Calculated properties

When a dilute Al solute in rock-salt HfC (Fm-3m) is calculated with r2SCAN, the Hf-site substitutional solution enthalpy of Al is 1.93 eV, the solution energy of Al on the Hf site at saturation is 2.38 eV, the relaxation volume of Al on the Hf site is -3.7 Å³ and the E_b(Al_Hf–vacancy) is 0.88 eV.